Computed values

We ran PBEsol ΔSCF on r²SCAN+rVV10 geometries on a surface N atom (bonded to 2 H and Si, and to Hf of the adsorbate; donating 2 H bonds to N; level with the adsorbate-free surface's top heavy atom) beside intact adsorbed HfBr4 on β-Si3N4(0001) (6.0 NH2/nm², 6.0 NH/nm²) (adsorbate coverage of 0.67 per nm²) (remark: its lab check passed, but had no case like this) and found that its N 1s XPS binding energy referred to the vacuum level of the surface before adsorption and calibrated to a single measured peak is 402.74 eV and its N 1s BE shift from the substrate signal is 2.19 eV.